{"compound": "WTaCN", "space_group": "P-6m2, No. 187", "method": "DFT-PBEsol", "ΔH_f [eV/atom]": -0.64}
{"compound": "GaCu2BTe4", "space_group": "I-4, No. 82", "method": "PBEsol+D3(BJ)", "ΔH_f [eV/atom]": 0.02}
{"compound": "TaSnSbO6", "space_group": "C2, No. 5", "method": "vdW-DF-cx", "remark": "doubtful: it includes the strain energy of another functional's geometry", "ΔH_f [eV/atom]": -2.06}
{"compound": "Al4P3Sb", "space_group": "R3m", "method": "DFT-r2SCAN", "ΔH_f [eV/atom]": -0.56}
{"compound": "Mg3CdSeTe3", "space_group": "P3m1, No. 156", "method": "PET-MAD-S 1.6 (machine-learned potential)", "ΔH_f [eV/atom]": -1.04}
{"compound": "Mg4Ba2P2SbAs", "space_group": "I4mm, No. 107", "method": "DFT-PBEsol", "ΔH_f [eV/atom]": -0.82}
{"compound": "Mg4LaGe3", "space_group": "P4/mmm, No. 123", "method": "MS1", "ΔH_f [eV/atom]": -0.43}
{"compound": "Ag3PS4", "space_group": "I-42m, No. 121", "method": "DFT-HSE06", "remark": "doubtful: it includes the strain energy of another functional's geometry", "ΔH_f [eV/atom]": -0.27}